| Formula | Symmetry | Case | Functional | Average outward displacement of the defect's nearest neighbors [angstrom] | Maximum atomic displacement in the host lattice [angstrom] |
|---|---|---|---|---|---|
| YNi$_2$Zn$_3$ | P6/mmm | neutral yttrium monovacancy, 36-atom host supercell | DFT (r2SCAN) | 0.005 | 0.053 |
| La$_6$Bi$_3$SbTe$_2$ | C2/m | neutral lanthanum monovacancy (next to 3 Bi and 3 Te), 36-atom host supercell | DFT (r2SCAN) | 0.019 | 0.060 |
| BaPt2P | I41/amd | neutral Pt-on-P antisite, 32-atom cell | DFT (r2SCAN) | 0.222 | 0.285 |
| TiNbWN3 | P-6 | neutral Ti vacancy, 36-atom cell | DFT (r2SCAN) | 0.099 | 0.170 |